At the r²SCAN+rVV10 level, the band of the symmetric C-H stretch of CH2 bonded to two C (one mode per cell) at the reacting site after the step O-H* + Ru(EtCp)2 → O-Ru(EtCp)* + EtCpH on hydroxylated (0001) surface of α-Al2O3 at a bridging OH coverage of 15.3 nm⁻² (in-plane cell area of 1.4 nm²) (remark: such values missed their lab check in r2SCAN+rVV10; the product may have lower forms) shows an ω_harm of 2977 cm-1, an anharmonic frequency (Morse estimate) of 2842 cm-1 and a harmonic freq. (deuterated, H → D) of 2167 cm-1.

At the r²SCAN on r²SCAN+rVV10 geometries level, a C atom (in C6H17N2OZr; bonded to 2 H, N and C; one of 2 alike) of the adsorbed product of the step O-Zr(NEtMe)3* + H2O → O-Zr(NEtMe)2(OH)* + HNEtMe (earlier: Zr(NEtMe)4 binds at O-H and loses NEtMe as HNEtMe) on hydroxylated hexagonal La2O3(0001) (10.0 OH/nm²) (0.83 nm⁻² coverage) (remark: one of several forms of this termination; the surface is metastable, as it has a lower form; the product may have lower forms; a little less sure, as it converged slowly) shows a net Bader charge of the core-ionized carbon atom, core-hole charge included of -0.71 e and a Bader electron gain ΔN of the adsorbate in response to core ionization (overestimates the transferred charge) of 0.13.

According to r2SCAN meta-GGA, an O atom (bonded to 3 In and 1 Zn; 3.72 Å from the defect) at an O vacancy holding one H (charge +1; as H on metal; the missing O was bonded to 3 In and 1 Zn; nearest metals In at 1.8 Å, Zn at 2.0 Å, In at 2.2 Å, Ga at 3.5 Å and Zn at 3.7 Å) in a-In–Ga–Zn–O with cation ratio In:Ga:Zn = 2:1:2 (remark: such values missed their lab check; a learned potential made the glass; includes a lasting rearrangement of the glass; the sign means little, as η is near 1) has an oxygen-17 quadrupolar coupling C_Q of -1.51 MHz and an EFG tensor asymmetry of 0.97.

According to ωB97X-D3(BJ), gaseous WCl5(OSiMe3)⁺ (doublet, cation of: pentachloro(trimethylsiloxo)tungsten) (remark: the ion is at best metastable) has a max. Hirshfeld spin on any one Cl atom of 0.55 and a Hirshfeld spin population summed over the trimethylsilanolate ligand of 0.00.

At the HSE06 on r²SCAN geometries level, an O atom (bonded to 3 Ga; 1.55 Å from the defect) at interstitial H (charge -1; as a hydroxyl; nearest metals Ga at 2.5 Å, Zn at 2.5 Å, Ga at 2.5 Å, Ga at 2.5 Å and Ga at 2.7 Å) in amorphous In-Ga-Zn oxide (In:Ga:Zn = 1:4:1) (remark: such values missed their lab check; a learned potential made the glass; metals trap two of the electrons, and in HSE06 such forms are almost never as stable as charge +1; includes a lasting rearrangement of the glass) shows an oxygen-17 quadrupolar coupling C_Q of 4.67 MHz.

At the rev-vdW-DF2 level, SiCl2N(CH3)2* → N(CH3)2* + SiCl2* on Si-terminated Mo5Si3(110) (remark: this method missed its lab check) shows an activation energy (Ea) relative to the adsorbed reactant state of 0.60 eV.

At the RPBE//rev-vdW-DF2 level, the reaction Co(acac)2* → Co(CH3C(O)CHC(CH2)O)(acac)* + H* on Si-terminated CoSi2(111) precovered with 2.7 acac per nm² (1.49 nm² cell, acac: acetylacetonate) (remark: the barrier may be far too high, as the path may not begin at the reactant's lowest pose; the surface itself rearranges; the layer rearranges into a higher form than its reference, and a lower one may exist; the search may have missed a lower arrangement of the layer) shows an energy of the activated complex relative to the reactant in the gas phase of 2.87 eV.

At the DD-PBE0 on HSE06 geometries level, Ti on Si's site next to interstitial C in 4H-SiC (P63mc) (4H polytype, charge +1, spin 1/2, on the quasi-cubic site of Si, about Cs symmetry, nucleus: Si with 4 C at 1.78 to 1.86 Å, 2.79 Å from the atom with the most spin) (remark: this charge is never the stable one; the isotropic part lacks core polarization) shows an isotropic part of the ²⁹Si hyperfine tensor of -54.2 MHz and an axial component b of the ²⁹Si hyperfine tensor (A∥ = a + 2b) of -11.4 MHz.